First-principles data

| compound | space group | case | method | first inflection of the S K edge with a whole hole [eV] | first peak of the S K edge with a whole hole [eV] | cross-section at the first peak of the S K edge with a whole hole [Mb] | tallest peak of the S K edge with a whole hole [eV] |
|---|---|---|---|---|---|---|---|
| La3Te2S | P-3m1, no. 164 | element: S, hole: whole | r2SCAN, with a whole hole | 2470.8 | 2473.0 | 0.170 | 2473.0 |